r2SCAN+rVV10 gives the etch step *ReBr + *Br → ReBr2(g) (the Re is an adatom, and takes Br from the terrace) on Re(0001) with 3.8×10¹⁴ Br/cm² on its terrace (1.05 nm² supercell) (remark: the open-shell product is less sure) a zero-point contribution to ΔE_rxn to the separated products of -0.03 eV. r2SCAN + a Boltzmann size-effect model gives Al4Ca [I4/mmm] ((100) top surface, current in that plane and perpendicular to [010], single crystal with fully diffuse surfaces) (remark: not checked against measurements; its bulk resistivity comes from a calculation that missed its lab check) a resistivity at 295 K for a film thickness of 5 nm of 96.1 μΩ-cm, a resistivity at 295 K for a film thickness of 10 nm of 72.5 μΩ-cm and a resistivity at 295 K for a film thickness of 20 nm of 60.0 μΩ-cm. B2GP-PLYP-D3(BJ)//ωB97X-D3(BJ) predicts that the gas-phase dissociative electron attachment e⁻ + AlMe3 → AlMe2⁻ + CH3 (remark: not checked against measurements) has a thermochemical threshold E_th(0 K) of 2.64 eV. RPBE//rev-vdW-DF2 predicts that the (001) surface of PtSi [Pnma] (outer planes as cut: Pt/Si/Si/Pt at depths of 0.0/0.7/1.7/2.3 Å, axes: 5.7 × 3.6 × 6.0 Å) (remark: not checked against measurements) has a specific surface energy of 1.66 J/m^2.